formula; symmetry; system; method; remark; result
ordered Hf₀.₅Zr₀.₅O₂; Pc; defect pair of a magnesium-on-hafnium substitution and a tantalum-on-hafnium substitution, polar orthorhombic phase, Hf and Zr in alternate (001) planes, charge -1, atom: Mg with 7 O at 2.05 to 2.49 Å, part of the defect; r2SCAN ΔSCF; "such values missed their lab check, which had only other elements; the frozen core may make Mg's shifts 10 to 20% too large"; "core-level Mg 2p binding-energy shift (relative to Mg on Hf's site at charge -2) 0.22 eV; initial-state part of the Mg 2p shift (relative to Mg on Hf's site at charge -2) 0.21 eV; final-state (screening) part of the Mg 2p shift (relative to Mg on Hf's site at charge -2) 0.01 eV"
hydrogenated a-Si containing 10 atomic percent hydrogen (represented by H₁₂Si₁₀₈); -; reaction Si-H + CH3OH → Si-OCH3 + H2 of one molecule with one Si-H bond, at one 1.5 Å bond picked for a low transition state, with the attacked Si bonded to H at 1.50, Si at 2.35, Si at 2.45 and Si at 2.49 Å, and the leaving H to 1 Si, at the transition state; r2SCAN+rVV10; "a learned potential made the glass; other bonds change too"; "Bader charge of the attacked Si 0.35 e; Bader charge of the leaving H -0.63 e; Bader charge of the molecule's O -1.30 e; Bader charge of the transferred H 0.59 e"